Simulation summary

| Formula | Space group | Case | Theory | Volume [Å³ per atom] |
|---|---|---|---|---|
| Pb3SnS4 | C2/m | +1.5% biaxial strain in the (001) plane | PBEsol | 25.6 |
| SnPbSeTe | C2 | - | rMS-RPBEl | 31.7 |